amorphous In2O3, In atom (bonded to 6 O; 2.53 Å from the defect) at interstitial H (charge -1; as H on metal; nearest metals In at 2.1 Å, In at 2.2 Å, In at 2.4 Å, In at 2.5 Å and In at 3.2 Å) by r2SCAN (remark: such values missed their lab check, which had only other elements; a learned potential made the glass; usually not the lowest form at this charge; includes a lasting rearrangement of the glass) -> ¹¹⁵In NQCC (C_Q) -313 MHz, asymmetry ηQ of the quadrupole coupling tensor 0.76
a-InGaO (In:Ga = 1:1), In atom (bonded to 5 O at 2.07 to 2.32 Å), defect-free, quenched sample 6 by r²SCAN with semicore states (remark: such values missed their lab check, which had only other elements; a learned potential made the glass) -> ¹¹⁵In NQCC (C_Q) 296 MHz
a-InGaO (In:Ga = 3:1), In atom (bonded to 5 O at 2.05 to 2.14 Å), defect-free, quenched sample 8 by r²SCAN with semicore states (remark: such values missed their lab check, which had only other elements; a learned potential made the glass) -> ¹¹⁵In NQCC (C_Q) -125 MHz
amorphous In-Ga oxide (In:Ga = 2:1), In atom (bonded to 6 O; 3.63 Å from the defect) at interstitial H (charge -1; as H on metal; nearest metals In at 1.9 Å, In at 1.9 Å, Ga at 2.6 Å, In at 3.2 Å and Ga at 3.3 Å) by r2SCAN (remark: such values missed their lab check, which had only other elements; a learned potential made the glass; usually not the lowest form at this charge; includes a lasting rearrangement of the glass) -> ¹¹⁵In NQCC (C_Q) 91 MHz, asymmetry ηQ of the quadrupole coupling tensor 0.56